First-principles data

- La6HfSc2 in Immm: MS0 volume 31 Å^3/atom
- HfZrCoNi in Amm2: r²SCAN volume 16 Å^3/atom